First-principles data

Formula & System & Functional & Remark & Result \\
\hline
amorphous SiO$_2$ surface bearing 4.1 OH groups per nm² & reaction O-[C3H9Si]* + NiCp2 → O-Ni(C5H5)* + [C3H9Si]C5H5 (NiCp2 = bis(cyclopentadienyl)nickel) at a full inhibitor layer of (dimethylamino)trimethylsilane (bound by SiMe3(NMe2) + H* → SiC3H9* + C2H7N; 2.8 per nm²), less one molecule per cell,, 1.45 nm² cell & ωB97M-V//r²SCAN+rVV10 & not checked against measurements; includes a rearrangement of the surface; one patch of a glass that a learned potential made; the slab has a lower form & ΔE, separated reactants → separated products 1.74 eV \\
amorphous HfO$_2$ surface bearing 6.7 OH groups per nm² & reaction O-H* + HfCp(OMe)3 → O-Hf(OMe)3* + CpH (HfCp(OMe)3 = (cyclopentadienyl)trimethoxohafnium) at a full inhibitor layer of aniline (bound by aniline + OH* → C6H6N* + H2O; 4.2 per nm²), 1.19 nm² cell, gas at 10 Pa & transition-state theory on ωB97M-V//r²SCAN+rVV10 & not checked against measurements; from a constrained structure, not a true saddle; one patch of a glass that a learned potential made; the final products' energy is unknown; with estimated vibrations & log10 of the net rate per site in s⁻¹ at 150 °C, ignoring competing reactions -43.1; log10 of the net rate per site in s⁻¹ at 250 °C, ignoring competing reactions -36.3; log10 of the net rate per site in s⁻¹ at 350 °C, ignoring competing reactions -31.6 \\
W(110) surface covered by half a monolayer of oxygen on triply coordinated sites in a (2×1) pattern & reaction Ru(EtCp)2 → C14H17Ru* + H* (by C-H scission, on the surface's metal atoms; Ru(EtCp)2 = bis(ethylcyclopentadienyl)ruthenium) at a full inhibitor layer of butanethiol (bound by BuSH → C4H9S* + ½ H2; 5.3 per nm²), 1.70 nm² cell & rev-vdW-DF2//r²SCAN+rVV10 & not checked against measurements; from a constrained structure, not a true saddle & ΔE‡ relative to the separated reactants 6.37 eV; activation barrier from the adsorbed state 6.90 eV; shift of the transition-state energy by the inhibitor, inhibited less uninhibited surface, each at its best site 6.62 eV \\
clean (100) surface of TiN & reaction Ru(tmm)(CO)3 → Ru(tmm)(CO)2* + CO* (Ru(tmm)(CO)3 = tricarbonyl(trimethylenemethane)ruthenium) at a full inhibitor layer of iodoethane (bound by EtI → C2H5* + I*; 1.7 per nm²), less one molecule per cell,, 1.78 nm² cell, gas at 10 Pa & transition-state theory on r²SCAN+rVV10 & not checked against measurements; an unconfirmed saddle; its electronic state is in doubt; the product can fall back, so it assumes a further step that takes 1 s; with estimated vibrations & log10 of the net rate per site in s⁻¹ at 150 °C, ignoring competing reactions 3.0; log10 of the net rate per site in s⁻¹ at 250 °C, ignoring competing reactions 1.9; log10 of the net rate per site in s⁻¹ at 350 °C, ignoring competing reactions -0.2 \\
bare Cu(111) & reaction 2 PC8H18O3* → PC8H18O2* + PC8H17O3* + HO* at a full inhibitor layer of octylphosphonic acid (bound by OctPO3H2 → PC8H18O3* + ½ H2; 5.4 per nm²), 1.48 nm² cell & RPBE//r²SCAN+rVV10 & r2SCAN+rVV10 missed its lab check on layers' densities and losses; a lower path may exist; other bonds change too & activation barrier 3.42 eV \\
Ru(0001)-(2×2)-O (0.25 ML, hcp sites) & reaction Hf(NMe2)4 → C8H23HfN4* + H* (by C-H scission, on the surface's metal atoms; Hf(NMe2)4 = tetrakis(dimethylamido)hafnium) at a full inhibitor layer of (dimethylamino)trimethylsilane (bound by SiMe3(NMe2) → SiC3H9* + C2H6N*; 1.1 per nm²), less one molecule per cell,, 1.76 nm² cell, gas at 10 Pa & transition-state theory on optB88-vdW//r²SCAN+rVV10 & not checked against measurements; assumes that the H is carried off; with estimated vibrations & log10 of the net rate per site in s⁻¹ at 150 °C, ignoring competing reactions 3.6; log10 of the net rate per site in s⁻¹ at 250 °C, ignoring competing reactions 4.1; log10 of the net rate per site in s⁻¹ at 350 °C, ignoring competing reactions 4.0 \\
β-Si$_3$N$_4$(0001) surface terminated with 6.0 OH nm⁻² and 6.0 NH nm⁻² & reaction O-H* + Si(nPr)(OMe)3 → O-Si(nPr)(OMe)2* + MeOH (Si(nPr)(OMe)3 = trimethoxy(propyl)silane), 1.50 nm² cell & rev-vdW-DF2//r²SCAN+rVV10 & r2SCAN+rVV10 missed its lab check on barriers; a lower path may exist; the slab has a lower form & activation barrier from the adsorbed state 1.16 eV; ΔE‡ relative to the separated reactants 0.22 eV \\
a-MoO$_3$ with 4.1 OH/nm² (Mo native oxide model) & dicarbonyl(methylcyclopentadienyl)(nitrosyl)molybdenum adsorbed, 1.46 nm² cell & transition-state theory on r²SCAN+rVV10 & not checked against measurements; one patch of a glass that a learned potential made & activation energy of non-dissociative desorption at 250 °C (Arrhenius) 1.01 eV; log10 of the pre-exponential for desorption of the adsorbed molecule without reaction, in s⁻¹, at 250 °C 18.4; log10 of the molecular desorption rate constant in s⁻¹ at 150 °C 6.3; log10 of the molecular desorption rate constant in s⁻¹ at 250 °C 8.6; log10 of the molecular desorption rate constant in s⁻¹ at 350 °C 10.2; log10 of the molecular desorption rate constant in s⁻¹ at 450 °C 11.3 \\
clean Mo(110) surface & reaction MoF6 → MoF4* + F* + F* at a full inhibitor layer of butanal (bound by butanal → C4H7O* + ½ H2; 5.9 per nm²), 1.54 nm² cell & optB88-vdW//r²SCAN+rVV10 & not checked against measurements; the inhibitors move aside, over an unknown barrier & reaction energy with the products still adsorbed, referenced to the separated reactants -2.54 eV \\
amorphous Al$_2$O$_3$ with no terminating surface groups & reaction HfCl4 → HfCl3* + Cl* at a full inhibitor layer of aniline (bound by aniline → C6H6N* + H*; 2.7 per nm²), less one molecule per cell,, 1.11 nm² cell & rev-vdW-DF2//r²SCAN+rVV10 & not checked against measurements; one patch of a glass that a learned potential made & ΔE‡ relative to the separated reactants -0.58 eV; activation barrier from the adsorbed state 0.96 eV; shift of the transition-state energy by the inhibitor, inhibited less uninhibited surface, each at its best site 1.69 eV; reaction energy with the products still adsorbed, referenced to the separated reactants -1.45 eV \\